Simulation summary

* Ni<sub>2</sub>PtPdTe<sub>8</sub> in C2/m, monoclinic: r2SCAN+D3(BJ) Pt–neighbour distance averaged over the 6 closest atoms 2.684 Å, Pd–neighbour distance averaged over the 6 closest atoms 2.693 Å